Formula, Case, Theory, Remark, Result
conversion of adsorbed N₂H₄ to adsorbed NH₂NH plus adsorbed hydrogen on Rh(111) covered beforehand by 1.3 hfac per nm², "1.57 nm² cell, hfac: hexafluoroacetylacetonate", RPBE//rev-vdW-DF2, any barrier to entering the layer is left out, apparent activation energy relative to the gas-phase reactant 0.05 eV
reaction Al(N(CH₃)₂)2(Cp)* → Al(N(CH₃)₂)(Cp)* + N(CH₃)₂* on Al-terminated NiAl(100), -, rev-vdW-DF2, this method missed its lab check, apparent activation energy relative to the gas-phase reactant -3.48 eV
H₂O(ads) → OH(ads) + H(ads) on Mo(110) at a CO precoverage of 12.5 nm⁻², 1.12 nm² of surface per periodic cell, optB88-vdW//rev-vdW-DF2, the same calculation in rev-vdW-DF2 missed its lab check on clean surfaces' barriers; any barrier to entering the layer is left out, apparent activation energy relative to the gas-phase reactant 0.40 eV
reaction Ru(CH2CHCHCH2)(PhEt)* → Ru(CH2CHCHCH)(PhEt)* + H* on Ru(0001) precovered with 10.1 H per nm², "1.59 nm² cell, PhEt: ethylbenzene", RPBE//rev-vdW-DF2, the search may have missed a lower arrangement of the layer, "apparent activation energy relative to the gas-phase reactant 0.86 eV; transition-state energy relative to that on the clean surface, both referenced to the gas phase 1.01 eV"
the reaction Al(CH3)2Cl* → Al(CH3)Cl* + CH3* on Al-terminated RuAl(100) precovered with 1.9 PF3 per nm², 1.07 nm² cell, r2SCAN+rVV10//rev-vdW-DF2, the same calculation in rev-vdW-DF2 missed its lab check on clean surfaces' barriers; the surface itself rearranges, "apparent activation energy relative to the gas-phase reactant -1.33 eV; transition-state energy relative to that on the clean surface, both referenced to the gas phase -0.57 eV"
conversion of adsorbed CH₃CH₂I to adsorbed CH₃CHI plus adsorbed hydrogen on Ir(111) covered beforehand by 1.9 hfac per nm², "1.61 nm² cell, hfac: hexafluoroacetylacetonate", RPBE//rev-vdW-DF2, any barrier to entering the layer is left out, apparent activation energy relative to the gas-phase reactant 1.55 eV
the reaction Ni(EtCp)2* → Ni(EtCp)* + (EtCp)* on Ni/Si-terminated NiSi(111) precovered with 3.9 CH3 per nm², 1.54 nm² cell, RPBE//rev-vdW-DF2, a lower path may have been missed; any barrier to entering the layer is left out; DFT didn't follow the whole path, apparent activation energy relative to the gas-phase reactant 2.00 eV
Si₂Cl₆* → SiCl₂SiCl₃* + Cl* over Si-terminated C54-TiSi₂(111) in the presence of 8.8 Cl per nm², 1.36 nm² of surface per periodic cell, RPBE//rev-vdW-DF2, the layer has a lower arrangement that the search missed; the surface itself rearranges; counts from the reactant's rearranged layer; the search may have missed a lower arrangement of the layer; may include a further rebuilding of the surface, apparent activation energy relative to the gas-phase reactant 3.45 eV
WO₂Cl₂* → WO₂Cl* + Cl* step on Si-terminated t-WSi₂(112) at a CH₃ precoverage of 4.8 nm⁻², 1.24 nm² of surface per periodic cell, RPBE//rev-vdW-DF2, "the barrier may be far too high, as the path may not begin at the reactant's lowest pose; the saddle has no imaginary mode on a rigid slab; the surface itself rearranges; the layer rearranges into a higher form than its reference, and a lower one may exist", "apparent activation energy relative to the gas-phase reactant 2.17 eV; transition-state energy relative to that on the clean surface, both referenced to the gas phase 3.15 eV"
dissociation of Si₂Cl₆* into SiCl₂SiCl₃* and Cl* on the Si-terminated (112) surface of tetragonal MoSi₂ precovered with 16.9 Si/nm², 1.24 nm² of surface per periodic cell, r2SCAN+rVV10//rev-vdW-DF2, the same calculation in rev-vdW-DF2 missed its lab check on clean surfaces' barriers; the layer has a lower arrangement that the search missed; the surface itself rearranges; counts from the reactant's rearranged layer; DFT didn't follow the whole path, apparent activation energy relative to the gas-phase reactant -0.43 eV
Si₃H₈* → SiH₃SiHSiH₃* + H* over Si-terminated Mo₃Si(110) in the presence of 3.7 PF₃ per nm², 1.35 nm² of surface per periodic cell, RPBE//rev-vdW-DF2, "the barrier may be too high, as the path starts above the reactants' lowest state; the layer rearranges into a higher form than its reference, and a lower one may exist", "apparent activation energy relative to the gas-phase reactant 1.45 eV; transition-state energy relative to that on the clean surface, both referenced to the gas phase 1.87 eV"
SiHCl₃(a) → SiHCl₂(a) + Cl(a) on Si-terminated NbSi₂(101̄2) predosed to a coverage of 16.3 F atoms/nm², 1.53 nm² of surface per periodic cell, r2SCAN+rVV10//rev-vdW-DF2, "the same calculation in rev-vdW-DF2 missed its lab check on clean surfaces' barriers; the layer has a lower arrangement that the search missed; the barrier may be too high, as the path starts above the reactants' lowest state; the surface itself rearranges; the layer rearranges into a higher form than its reference, and a lower one may exist; may include a further rebuilding of the surface", apparent activation energy relative to the gas-phase reactant 4.11 eV